Computed values

compound  symmetry  case  theory  result  experiment
NbCuAg2Te4  #111  -  DFT (r2SCAN)  net magnetization 0.00 Bohr magnetons per atom  -
GaSO4F  #15  -  r2SCAN+rVV10  splitting between the lowest and next conduction bands at the conduction band minimum 2.08 eV; minimum splitting between the top two valence bands near the VBM 0.17 eV; mh* along the lightest direction 2.00 m_0; largest principal effective mass of holes 9.49 m_0; splitting between the spin-up and spin-down valence band maxima 0.00 eV; separation ΔE between the top valence band and the next lower band at the hole band edge 0.31 eV  -
Ca5Cd3O8  R-3m  -  r2SCAN+rVV10  shear elastic modulus 67 GPa; tensile modulus 171 GPa  -
IrGaO4(100)  #65  -  DFT (r2SCAN)  γ_surf 0.74 J/m2  -
Ti14Ge3N12  #187  -  DFT (r2SCAN)  net magnetization 0.00 Bohr magnetons per atom  -
In7Rh15MgLa16C  #8  -  a learned potential, on a structure that the potential relaxed and DFT didn't  volume of the MLFF-optimized structure without DFT optimization 22.73 Å3/atom; MLFF formation energy E_form of the MLFF-optimised structure without DFT re-optimisation -0.643 eV per atom; energy relative to competing phases from a machine-learning potential, on a geometry optimized with the potential but not with DFT 77 meV atom⁻¹  -
spinel CdY2Se4  -  -  DD-r2SCANH with spin-orbit coupling  calculated Eg 1.77 eV  -
MnY4S7  #8  -  r2SCAN+rVV10  K0 80 GPa  -
V8Sc12C19  #10  -  DFT (r2SCAN)  theoretical density 4.41 g cm⁻³; formation energy with respect to competing phases 9 meV atom⁻¹; cohesive energy of the solid 6.55 eV per atom; DOS(EF) 0.31 per eV per atom  -
ZrAgRbTeSe2  #63  neutral missing Ag atom  r2SCAN+rVV10  vacancy-induced change in total magnetic moment 0.00 μB  -
Al2SrS4  #66  -  HSEsol  calculated minimum direct band gap 4.88 eV; calculated band gap with SOC 4.84 eV; theoretical density 2.80 g cm⁻³; formation energy with respect to competing phases 8 meV atom⁻¹  -
FeCu2Al7  P4/mnc  (112) surface, no spin  DFT (r2SCAN)  γ_surf 1.45 J/m2  -
TiHf2MgN4(10-11)  #164  -  DFT (r2SCAN)  γ_surf 1.50 J/m2  -
In4Sr5  #62  -  DFT (r2SCAN)  volume 38.7 Å3/atom  -
PaDyO4(111)  #131  -  DFT (r2SCAN)  γ_surf 1.19 J/m2  -
HfNa2GeO5  #14  -  DD-RSH-CAM with spin-orbit coupling  calculated Eg 6.98 eV  -
Ga3Sc6Au2AgO15  #187  -  DFT (r2SCAN)  enthalpy of formation -2.73 eV per atom  -
Nb2Sc6C7  #225  -  DFT (r2SCAN)  maximum local moment m_max 0.03 μB; magnetic polarization J 0.05 T; magnitude of the spin polarization at the Fermi level 52 %  -
Rh2O3(II)-type Ga2O3  -  -  DFT (r2SCAN)  enthalpy of formation -2.01 eV per atom  Ga2O3 (β, C2/m): formation enthalpy -260.3 kcal/mol (298 K)
RhGeTe  Pbca  -  DFT (r2SCAN)  K0 119 GPa  -
β-VNaO3  #62  -  r2SCAN+rVV10  net magnetization 0.00 Bohr magnetons per atom  -
BeGe2O5  #58  -  hybrid DFT (HSE06)  calculated minimum direct band gap 5.10 eV  -
Ba6Mo5O24As  #2  -  r2SCAN+U  calculated Eg 0.69 eV  -
BiAl(BO3)2  P-31c  -  DFT (r2SCAN)  shear elastic modulus 77 GPa; tensile modulus 202 GPa  -
VNiPt2  I4/mmm  neutral Ni vacancy  DFT (r2SCAN)  vacancy-induced change in total magnetic moment 0.47 μB  -
CaY2Co2Si3O12  I41/acd  -  r2SCANh  calculated Eg 3.53 eV  -
Cr2GeN  #63  -  DFT (r2SCAN)  K0 150 GPa  -
LiZn2BS4  Pnma  -  hybrid DFT (HSE06)  calculated minimum direct band gap 4.19 eV; theoretical density 3.20 g cm⁻³; formation energy with respect to competing phases 51 meV atom⁻¹  -
Pt4NiCo  #156  -  DFT (r2SCAN)  enthalpy of formation -0.09 eV per atom  -
Ta7Ni3O20  #65  neutral missing O atom  DFT (r2SCAN)  vacancy-induced change in total magnetic moment -0.03 μB  -
AlBe2CuS4  #31  P substitutional on S  the study of a defect (r2SCAN, along one configuration coordinate)  width of the acceptor-related luminescence band at room temperature 0.30 eV; defect electron-phonon coupling strength (Huang-Rhys S) 4.1  -
Cd2Cs2AsTeCl  #107  -  DFT (r2SCAN)  K0 20 GPa  -